Co at the Σ = 17 (410)[001] symmetric tilt boundary in face-centered cubic Cu, substituting for Cu, 1.26 solute atoms per nm²
functional: r²SCAN + Landauer transport
remark: this method missed its lab check on pure metals' clean boundaries; the functionals differ widely on the added resistance; what a magnetic solute adds depends strongly on the functional; may not be converged
specific resistance added to the clean boundary's: 0.006 fΩ m²
specific resistance: 0.135 fΩ m²
mean electron reflection probability: 13.3 %
Landauer conductance per area: 0.9840 ×10¹⁵ S/m²

Ru at the Σ9 (221)[1-10] symmetric tilt grain boundary in fcc Ir, substituting for Ir, 4.51 solute atoms per nm²
functional: r²SCAN + Landauer transport
remark: this method missed its lab check on pure metals' clean boundaries; may not be converged
specific resistance added to the clean boundary's: 0.052 fΩ m²
specific resistance: 0.686 fΩ m²
mean electron reflection probability: 57.3 %
Landauer conductance per area: 0.8352 ×10¹⁵ S/m²

Mn substituting for Ni at the (011) twin boundary in MnP-type NiSi, 1.51 solute atoms per nm²
functional: r²SCAN + Landauer transport
remark: this method missed its lab check on pure metals' clean boundaries; what a magnetic solute adds depends strongly on the functional; the functionals differ on the solute's moment; may not be converged
specific resistance added to the clean boundary's: 0.12 fΩ m²
specific resistance: 1.96 fΩ m²
mean electron reflection probability: 52.4 %
Landauer conductance per area: 0.2680 ×10¹⁵ S/m²

Ru occupying Ti sites at the (131) twin plane in C54 TiSi2, 2.74 solute atoms per nm², with a the shortest axis and c the longest
functional: r²SCAN + Landauer transport
remark: this method missed its lab check on pure metals' clean boundaries; may not be converged
specific resistance added to the clean boundary's: 0.79 fΩ m²
specific resistance: 2.74 fΩ m²
mean electron reflection probability: 63.1 %
Landauer conductance per area: 0.2305 ×10¹⁵ S/m²